First-principles data

Q: What does DFT (PBEsol) give for tetragonal Pb3Sn2S7 [I4/mmm]?
A: The mass density is 6.208 g/cm³, the mean NN distance is 2.594 Å, the unit-cell edge length a is 4.935 Å, the lattice parameter c is 23.80 Å and the average Sn-site bond length (6 nearest neighbors) is 2.512 Å.

Task: estimate the PET-OMat-S (machine-learned potential) result for Ga2AlP2As [Imm2] (remark: without LO-TO splitting).
Answer: maximum zone-center phonon frequency (no LO-TO splitting) 417 cm⁻¹

Task: estimate the DFT (PBEsol) result for tetragonal Ba3ZrTi2O9 [P4/mmm] (+1.5% shear, axes [100] and [001]).
Answer: calculated lowest direct band-gap energy E_dir 1.914 eV

Q: What does LAK give for Zr3SiO8 [P2/m] (on the lattice of Sn3SiO8)?
A: The calculated lowest direct band-gap energy E_dir is 3.510 eV.

Task: estimate the DFT (PBEsol) result for cubic CsRbPtCl6 [F-43m] (under an applied pressure of 2 GPa).
Answer: harmonic average of the effective mass of holes over crystal directions 2.572 m_e

Q: What does WC give for trigonal NiZnInSb [P3m1] ((0001) in-plane biaxial strain of +1.5%, no out-of-plane cell relaxation)?
A: The electronic density of states near the Fermi level (within about 0.2 eV) is 0.410 states/eV per atom and the mean magnitude of the group velocity on the Fermi surface is 7.442 10⁵ m/s.

Q: What does PBE+U give for monoclinic NaNi2O3 [C2/m]?
A: The largest on-site spin moment is 1.720 μ_B.

Q: What does MACE-MPA-0 (machine-learned potential) give for a free-standing 2D crystal of PbSe (under an in-plane biaxial strain of +1%) (remark: without LO-TO splitting)?
A: The maximum zone-center phonon frequency (no LO-TO splitting) is 164 cm⁻¹.